{"formula": "LaLuGa2O6", "sg": "R32", "xc": "DFT-PBEsol", "calculated band-gap energy [eV]": 3.72}
{"formula": "CaBiO2Cl", "sg": "P21/m", "case": "(010) surface, 6.1 Å film", "xc": "DFT (LDA)", "electron affinity χ [eV]": 2.59}
{"formula": "MgLaAu2Zn2", "sg": "#164", "xc": "vdW-DF3-opt1", "density of states within about 0.2 eV of the Fermi energy [states/eV per atom]": 0.592}
{"formula": "V5Pd(100) slab", "sg": "#12", "case": "d_slab = 4.4 Å", "xc": "r2SCAN+D3(BJ)", "remark": "doubtful", "total magnetic moment per atom [μB/atom]": 1.36}
{"formula": "Ta7BiGa4C4", "sg": "Cm", "case": "close pair", "xc": "hybrid DFT (HSE06)", "density of states within about 0.4 eV of the Fermi energy [states/eV per atom]": 0.282}
{"formula": "Sc3Zn2Ga", "sg": "#123", "case": "neutral Sc monovacancy (next to 4 Ga and 4 Zn), pure-element reservoirs, 24-atom supercell", "xc": "r2SCAN+D3(BJ)+SOC", "remark": "doubtful: it includes the strain energy of another functional's geometry", "E_form [eV]": 2.41}
{"formula": "Nb2W2S5Te3", "sg": "#8", "case": "Br-for-S substitution (site 2 of 5), on 1 of 10 sublattice sites", "xc": "HSE06+D3(BJ)", "remark": "doubtful: the cells may differ in a second way, such as a distortion that only some of them made, so their differences needn't come from the stated change", "density of states within about 0.4 eV of the Fermi energy [states/eV per atom]": 0.236}
{"formula": "CaMg4Rh", "sg": "#51", "xc": "hybrid DFT (HSE06)", "density of states within about 0.4 eV of the Fermi energy [states/eV per atom]": 0.444}
{"formula": "HfNbMn2", "sg": "#123", "xc": "PBEsol+SOC", "total magnetic moment per atom [μB/atom]": 0.11}
{"formula": "BaAg2Al2(100) slab", "sg": "#129", "case": "d_slab = 6.9 Å", "xc": "HSEsol", "WF [eV]": 3.17}
{"formula": "Ti2In5", "case": "film with its surfaces parallel to the (100) planes, around 10 angstroms thick, outermost indium swapped out for gallium", "xc": "DFT-PBEsol", "nearest-neighbor distance averaged over all atoms [Å]": 2.814, "z_max − z_min of the atomic positions [Å]": 8.621, "shortest interatomic distance between a substituted site and the remainder of the film [Å]": 2.657}
{"formula": "Ba2Zr3O8(110) slab", "sg": "#12", "case": "d_slab = 5.7 Å", "xc": "r2SCAN+rVV10", "E_vac − E_VBM [eV]": 5.20}
{"formula": "Zr3RhCu2Al3", "sg": "#157", "case": "neutral B interstitial, pure-element reservoirs, 27-atom supercell", "xc": "hybrid DFT (HSE06)", "remark": "doubtful: it includes the strain energy of another functional's geometry", "E_form [eV]": 0.65}
{"formula": "KBaSb", "sg": "#194", "case": "Ca-for-Ba substitution, on 1 of 12 sublattice sites", "xc": "DFT (LDA)", "remark": "doubtful: it includes the strain energy of another functional's geometry", "energy of substitution [eV]": 0.35}
{"formula": "HfPtAl", "sg": "#190", "case": "neutral Hf monovacancy, pure-element reservoirs, 36-atom supercell", "xc": "hybrid DFT (HSE06)", "remark": "doubtful: it includes the strain energy of another functional's geometry", "E_form [eV]": 3.83}
{"formula": "CuGaGe3", "sg": "P3121", "xc": "DFT-PBEsol", "remark": "doubtful", "ΔE_mix vs. P3121 CuGe4 and P3121 CuGa4 [meV per atom]": -4.017}
{"formula": "La3Rh2Ga3", "sg": "P-62m", "xc": "hybrid DFT (HSE06)", "density of states within about 0.4 eV of the Fermi energy [states/eV per atom]": 0.629, "largest normal-mode wavenumber at the simulation cell's Brillouin-zone center [cm⁻¹]": 176.9}
{"formula": "Ba2Bi", "sg": "I4/mmm", "case": "(100) surface, 10.4 Å film", "xc": "DFT-PBEsol", "surface energy per unit area [J/m2]": 0.39}
{"formula": "Mg4Ga2N(110) slab", "sg": "#141", "case": "d_slab = 6.0 Å", "xc": "hybrid DFT (HSE06)", "calculated band-gap energy [eV]": 0.00}
{"formula": "Zr2IrPtSi2(100) slab", "sg": "#31", "case": "d_slab = 7.8 Å", "xc": "SCAN+rVV10", "density of states within about 0.2 eV of the Fermi energy [states/eV per atom]": 0.672}
{"formula": "Ag2HgSiSe2Te2", "sg": "#39", "xc": "DFT (r2SCAN)", "calculated band-gap energy [eV]": 0.60}
{"formula": "La2Ir2Pt2P3", "sg": "I-4m2", "case": "(100) surface, 6.1 Å film", "xc": "r2SCAN+SOC", "remark": "doubtful: it includes the strain energy of another functional's geometry", "surface energy per unit area [J/m2]": 1.55}
{"formula": "Ag8Al(001) slab", "sg": "#139", "case": "d_slab = 6.1 Å", "xc": "r2SCAN+SOC", "remark": "doubtful: it includes the strain energy of another functional's geometry", "surface energy per unit area [J/m2]": 1.04}
{"formula": "A15 Cr", "case": "substitutional Sb impurity (14-fold site), on 1 of 32 sublattice sites", "xc": "rev-vdW-DF2", "remark": "doubtful: it includes the strain energy of another functional's geometry", "energy of substitution [eV]": 1.45}